{"formula": "α-cristobalite SiO2(101) with 4.9 Q3 silanols (single Si-OH) per nm²", "case": "reaction O-SiMe3* + MgCp2 → O-Mg(C5H5)* + Si(C5H5)Me3 (inhibitor's displacement; following O-H* + SiMe3(NMe2) → O-SiMe3* + HNMe2; the grafted Si is bonded to one O of the surface), cell cross-section 1.63 nm² parallel to the surface", "xc": "rev-vdW-DF2//r2SCAN+rVV10", "remark": "not checked against measurements", "Ea (relative to the adsorbed state) [eV]": 2.28, "saddle-point energy relative to the separated reactants [eV]": 1.54, "Ea,rev (from adsorbed products) [eV]": 1.82, "overall energy barrier including desorption (largest rise from any state to a later one) [eV]": 2.28}
{"formula": "a-Al2O3 with a surface OH coverage of 7.2 per nm²", "case": "reaction MoCp2H2 → MoH(C5H5)2* + H* (MoCp2H2 = bis(cyclopentadienyl)dihydridomolybdenum), cell footprint 1.11 nm²", "xc": "optB88-vdW//r2SCAN+rVV10", "remark": "r2SCAN+rVV10 missed its lab check on barriers; one patch of a glass that a learned potential made; the slab has a lower form", "activation energy Ea referenced to the adsorbed state [eV]": 1.96, "ETS − E(separated reactants) [eV]": 0.70}
{"formula": "Cl-covered Si(001)-2×1, strained by +1.5% in its plane", "case": "reaction GeH4(g) + Cl* → H* + GeH3Cl(g) (exchange with a surface group; the two bonds swap partners) at a surface Si atom, 2.44 nm² cell", "xc": "r2SCAN+rVV10", "remark": "not checked against measurements", "Ea (relative to the adsorbed state) [eV]": 1.59, "saddle-point energy relative to the separated reactants [eV]": 1.46, "Ea,rev (from adsorbed products) [eV]": 1.28, "overall energy barrier including desorption (largest rise from any state to a later one) [eV]": 1.59}
{"formula": "Ge(001)-(2×1) with all other surface sites capped by H", "case": "reaction Si2H6(g) → Si2H5* + H* (dissociative adsorption; Si2H5 goes to the Ge atom and H to the Sn atom) at the two atoms of one dimer (bare Ge and bare Sn), cell cross-section 2.56 nm² parallel to the surface", "xc": "HSE06-D3(BJ)//r2SCAN+rVV10", "remark": "r2SCAN+rVV10 missed its lab check on barriers; a lower path may exist", "Ea (relative to the adsorbed state) [eV]": 0.88, "saddle-point energy relative to the separated reactants [eV]": 0.26, "activation energy for the back reaction [eV]": 1.80, "overall energy barrier (largest rise from any state to a later one) [eV]": 0.88}
{"formula": "H-passivated Si0.5Ge0.5(001)-2×1, except at the reaction site", "case": "reaction Si2H6(g) → SiH3* + SiH3* (dissociative adsorption) at the two atoms of one dimer (bare Si and bare Si), cell cross-section 2.46 nm² parallel to the surface", "xc": "ωB97M-V//r2SCAN+rVV10", "remark": "r2SCAN+rVV10 missed its lab check on barriers; one random arrangement of the alloy", "Ea (relative to the adsorbed state) [eV]": 0.47, "saddle-point energy relative to the separated reactants [eV]": -0.12, "activation energy for the back reaction [eV]": 2.66, "overall energy barrier (largest rise from any state to a later one) [eV]": 0.47}
{"formula": "H-terminated Ge(111) (one H per surface Ge atom)", "case": "etch step (*Ge)3GeH + H2O(g) + NH3(g) → (*Ge)3Ge(OH) + H2(g) + NH3(g) (H2O replacing H, with NH3 as the proton's relay), computational cell spanning 1.25 nm² in the surface plane", "xc": "HSE06-D3(BJ)//r2SCAN+rVV10 with a CCSD(T) cluster correction", "remark": "r2SCAN+rVV10 missed its lab check on barriers", "forward barrier from the adsorbed state [eV]": 1.74, "relative TS energy (separated reactants = 0) [eV]": 1.25, "Ea,rev (from adsorbed products) [eV]": 1.47}
{"formula": "β-phase Si3N4 (0001) surface functionalized with NH2 at 6.0 groups/nm² and NH at 6.0 groups/nm²", "case": "etch step (*N)2(*NH)Sn(NH2) + HF(g) + H2O(g) → (*N)2(*NH)SnF + H2O(g) + NH3(g) (HF replacing NH2, with H2O as the proton's relay; Sn in place of the reacting Si atom), computational cell spanning 1.50 nm² in the surface plane", "xc": "HSE06-D3(BJ)//r2SCAN+rVV10", "remark": "r2SCAN+rVV10 missed its lab check on barriers", "activation barrier (from an intermediate) [eV]": 0.39, "relative TS energy (separated reactants = 0) [eV]": -0.96, "back-reaction barrier from an intermediate [eV]": 0.53, "overall energy barrier (largest increase from any state to a subsequent one, including desorption) [eV]": 0.93}
{"formula": "AlN(0001) with 75% of the top-layer Al atoms terminated by NH2 and 25% by NH3", "case": "etch step *Al + *NH2 + HF(g) → *Al-F + NH3(g) (HF turning NH2 into NH3), computational cell spanning 1.00 nm² in the surface plane", "xc": "r2SCAN+rVV10", "remark": "not checked against measurements; a higher saddle may lie on the way; the polar slab has an unscreened field; the saddle covers only a later part of the step", "activation energy relative to the start of the reaction path [eV]": 1.61, "relative TS energy (separated reactants = 0) [eV]": 0.71}
{"formula": "a-HfO2 with a surface OH coverage of 6.7 per nm²", "case": "reaction O-H* + Hf(NEtMe)4 → O-Hf(NEtMe)3* + HNEtMe (Hf(NEtMe)4 = tetrakis(ethylmethylamido)hafnium) at a full inhibitor layer of acetic acid (bound by AcOH + OH* → C2H3O2* + H2O; 6.7 per nm²), less one molecule per cell,, cell footprint 1.19 nm²", "xc": "r2SCAN+rVV10", "remark": "not checked against measurements; a surface atom is drawn up, over an unknown barrier; crowded by its periodic images; from a constrained structure, not a true saddle; one patch of a glass that a learned potential made; the true top may be higher", "activation energy Ea referenced to the adsorbed state [eV]": 0.94}
{"formula": "OH-terminated amorphous InGaZnO4 (6.9 OH/nm²)", "case": "reaction O-AlEt2* + H2O → O-AlEt(OH)* + C2H6 (co-reactant's ligand exchange; following O-H* + AlEt3 → O-AlEt2* + C2H6; the grafted Al is bonded to one O and one OH of the surface), cell cross-section 1.16 nm² parallel to the surface", "xc": "RPBE//r2SCAN+rVV10", "remark": "r2SCAN+rVV10 missed its lab check on barriers; one patch of a glass that a learned potential made; the reference surface relaxed to a lower form", "Ea (relative to the adsorbed state) [eV]": 0.85, "saddle-point energy relative to the separated reactants [eV]": 0.70, "Ea,rev (from adsorbed products) [eV]": 1.15}